Computed values

When defect complex of an oxygen vacancy and an added hydrogen atom near the a-HfO2/a-SiO2 heterointerface (within non-crystalline HfO2, 1.2 Å from interface no. 1) is calculated with hybrid DFT (HSE06) (remark: one site in one model; a nearby site is lower; a lower state of another sort isn't counted; a lower structure may be missing; the passivant doesn't stay bonded at the defect; includes a wider rearrangement of the stack; not checked against measurements), the E_b (positive if bound) vs. interstitial H 3.8 Å into amorphous HfO2, E_F at the valence band maximum of amorphous HfO2 is -0.03 eV and the binding energy of H relative to interstitial H at 3.8 Å into the amorphous HfO2, positive for bound, E_F at the a-HfO2 midgap is -0.03 eV.